Simulation summary

With PBEsol, we obtain for Ti2TaVC4 in P2/m a phonon-limited resistivity at 300 K of 25.3 μΩ cm. Calculations on NbPtZn in P-6m2 with r2SCAN yield a phonon-limited resistivity at 300 K of 18.9 μΩ cm.